Computed values

- [NiBr$_{2}$(H$_{2}$O)$_{4}$] in aqueous solution, octahedral, triplet: ωB97M-V/SMD//B3LYP-D4 with no outer waters HOMO energy -8.903 eV, LUMO energy (may be a diffuse state) 0.539 eV, continuum solvation energy -130.2 kJ/mol, dipole moment 10.24 D
- [Sr(C$_{6}$H$_{6}$O$_{7}$)(H$_{2}$O)$_{6}$] in aqueous solution, dodecahedral, singlet, ligand bound by 2 carboxyl O, protonated at alcohol O and carboxyl O; ligand, in any protonation state: citrate: ωB97M-V/SMD//B3LYP-D4 with no outer waters HOMO energy -9.705 eV, LUMO energy (may be a diffuse state) 0.395 eV, continuum solvation energy -343.7 kJ/mol, dipole moment 38.47 D
- aqueous-phase [Cu(C$_{3}$H$_{4}$N$_{2}$)$_{2}$(OH)(H$_{2}$O)$_{2}$]+, square pyramidal, doublet, ligand bound by 2 ring N, protonated at ring N ×2; ligand, in any protonation state: imidazole: ωB97M-V/SMD//B3LYP-D4 with no outer waters HOMO energy -9.212 eV, LUMO energy (may be a diffuse state) 0.022 eV, continuum solvation energy -278.9 kJ/mol, dipole moment (about the center of mass) 10.22 D
- [Mo(C$_{2}$O$_{4}$)(OH)$_{2}$(H$_{2}$O)$_{2}$] in aqueous solution, distorted octahedral, triplet, ligand bound by 2 carboxyl O; ligand, in any protonation state: oxalate: ωB97M-V/SMD//B3LYP-D4 with no outer waters HOMO energy -8.892 eV, LUMO energy (may be a diffuse state) -0.217 eV, continuum solvation energy -279.8 kJ/mol, dipole moment 24.96 D